Q: What does r²SCAN give for LaOsGe2(100) surface (P2_1/m, no. 11) (remark: on (100), nearest to La and Os)?
A: The energy of CH4's fragments side by side in r2SCAN is 0.39 eV.

Q: What does HSE06 give for Sr2MgO2Cl2 (I4/mmm, no. 139)?
A: The calculated least direct gap is 5.65 eV.